CoFe (space group #74), under biaxial strain of -0.8% in the (001) plane | GGA-PBEsol | a: 2.762 angstrom | unit-cell parameter b: 3.917 angstrom | c-axis lattice parameter: 7.974 angstrom | theoretical density: 8.837 g cm⁻³ | mean distance to the closest neighbouring atom: 2.397 angstrom | min. Co–1NN distance: 2.397 angstrom; vs experiment: unstrained CoFe (wairauite, Pm-3m): density = 8.23 g/cm³ (calculated from X-ray cell)
Ti2CN (space group P4/mmm), +0.8% uniaxial strain along [100] | GGA-PBEsol | c-axis lattice parameter: 4.244 angstrom | theoretical density: 5.251 g cm⁻³ | mean distance to the closest neighbouring atom: 2.122 angstrom | min. Ti–1NN distance: 2.122 angstrom | longest center-to-vertex distance in the Ti coordination polyhedron: 2.130 angstrom | average transverse strain: -0.164 %
Zn₂Ni₃O₅ (space group #166), ferromagnetically ordered | PBE+U | net magnetization: 0.60 μB/atom
MoSTe (space group R3m) | PBE+D3(BJ) | cell volume per atom: 20.1 Å3/atom
spinel CdCr₂Se₄ (space group #227) | WC | maximum local spin moment: 2.901 μB
Zn₅S₃SeTe (space group #160) | GGA-PBEsol | theoretical density: 4.861 g cm⁻³ | mean distance to the closest neighbouring atom: 2.368 angstrom | a: 3.931 angstrom | c-axis lattice parameter: 48.22 angstrom | average Zn-site bond length (4 nearest neighbors): 2.412 angstrom
In₇Sn (space group #187) | GGA-PBE | calculated bandgap: 0.00 eV
MoReS3Te (space group P3m1), -0.5% biaxial strain in the (0001) plane | PBE+D3(BJ) | a: 3.160 angstrom | c-axis lattice parameter: 12.72 angstrom | theoretical density: 7.637 g cm⁻³ | mean distance to the closest neighbouring atom: 2.452 angstrom | min. Re–1NN distance: 2.351 angstrom | longest center-to-vertex distance in the Re coordination polyhedron: 2.351 angstrom